First-principles data

| Formula | Symmetry | System | Theory | Remark | Result |
|---|---|---|---|---|---|
| rhombohedral InGaZnO₄ (R3m) with F substituting for 2.78% of the O (1.4×10²¹ dopants per cm³) | - | crystal with Ga and Zn in separate layers, periodic array of neutral dopants, site beside 1 Ga and 3 Zn, at the undoped r2SCAN lattice, site symmetry m, no spin-orbit coupling | LAK on r²SCAN geometries | the same calculation in HSE06 missed its lab check; another form is close in energy, and other methods may prefer it | theoretical shift in band-gap energy when the undoped host is given as many electrons, balanced by a uniform positive background charge 0.017 eV; blue shift of the absorption edge of the undoped host at the same electron concentration in jellium 1.343 eV; optical effective mass of the undoped host with the same number of electrons added in a jellium background 0.465 m₀; unscreened plasma energy Ep of the undoped host with an equal conduction-electron density on a uniform positive background 2.01 eV |
| clean CoSi₂(111) surface with Si–Co–Si trilayer termination | - | surface Si atom (bonded to 3 Co and 3 Si, and to O and C of the adsorbate; 0.2 Å below the adsorbate-free surface's top heavy atom) beside reacted Co2(CO)8 (split into 2 × C4CoO4 (on Co and Si)), at a coverage of 0.91/nm² | PBEsol ΔSCF on r²SCAN+rVV10 geometries | its lab check passed, but had no case like this; other products may be lower | Si 2p3/2 core-electron binding energy (CEBE) from EF on a scale anchored to one measured line 100.23 eV; Si 2p3/2 chemical shift referenced to the substrate's own Si 2p3/2 line 0.65 eV |
| amorphous gallium-zinc oxide (1:1 Ga:Zn) | - | Zn atom (bonded to 4 O; 3.94 Å from the defect) at interstitial H (charge +1; as a hydroxyl; nearest metals Ga at 2.4 Å, Ga at 2.4 Å, Ga at 2.9 Å, Ga at 3.1 Å and Ga at 3.7 Å) | LAK on r²SCAN geometries | such values missed their lab check; a learned potential made the glass | ⁶⁷Zn quadrupolar coupling constant C_Q 27.8 MHz |
| monoclinic (P21/c) Hf₀.₅Zr₀.₅O₂ with Al on 6.25% and Y on 6.25% of cation sites and compensating vacancies on 3.12% of O sites | - | zero external stress, random alloy modelled by one Hf₁₄Zr₁₄Al₂Y₂O₆₂ SQS | r²SCAN | - | average low-frequency dielectric constant at constant strain 18.3; lowest principal static κ at fixed strain 15.9; intermediate principal static κ at fixed strain 19.0; largest principal static εr at constant strain 20.1 |
| zinc-blende SiGe | F-43m | Hg on Si's site, an ordered alloy, net spin 1 μB at charge -1 and 0 μB at charge -2 | r²SCAN | the carrier changes its orbital on the way; less sure for a partly filled level; a real capture probably passes through an excited state; such barriers missed their lab check, and real ones can be far lower | classical electron-capture energy barrier from the crossing of the configuration-coordinate curves, initial charge -1 0.16 eV; non-radiative electron-capture barrier by Marcus theory, starting from charge state -1 0.28 eV; activation barrier for capture of a hole at charge -2, Marcus model 0.96 eV |
| polar orthorhombic (Pca21) ZrO2 with Y on 6.25% of the cation sites and compensating vacancies on 1.56% of the O sites | - | clamped to the polar phase's (001) plane at +1% biaxial strain, in its own lowest orientation, one quasi-random Zr30Y2O63 cell | r²SCAN+rVV10 | - | average Bader charge of Y 2.24 e; average Bader charge of Zr 2.69 e; average Bader charge of O -1.35 e |
| Si(100)-(2×1), with one H on each dimer atom | - | etch step (*Si)2(*SiH)SiF + H2O(g) → (*Si)(*SiH)SiF(OH) + *SiH (H2O breaking the Si-Si back bond), 1.18 nm² cell | transition-state theory on HSE06-D3(BJ)//r²SCAN+rVV10 | r2SCAN+rVV10 missed its lab check on barriers | log10(rate/s⁻¹) per free site, from the gas at 1 Torr and 25 °C -16.3; log10(rate/s⁻¹) per free site, from the gas at 1 Torr and 250 °C -8.4; log10(rate/s⁻¹) per free site, from the gas at 1 Torr and 600 °C -4.0; log10(k/s⁻¹) from the adsorbed state at 25 °C -11.2; log10(k/s⁻¹) from the adsorbed state at 250 °C -1.6; log10(k/s⁻¹) from the adsorbed state at 600 °C 3.6 |
| Ni(PF₃)₂ on Ni-terminated δ-Ni₂Si(100), axes b < a < c | - | - | rev-vdW-DF2 | this method missed its lab check; some starts fell apart, so it may be short-lived | formation energy w.r.t. Ni(s) + HF(g) + PH₃(g) + H₂(g) -5.05 eV |